Formula  Space group  Theory  Remark  E_mix (ref. Hf2ZrNi4As4 and Hf2ZrPd4As4, both I-42m) [meV per atom]
monoclinic PdNi3ZrHf2As4  #8  optB88-vdW  doubtful: it includes the strain energy of another functional's geometry  3.800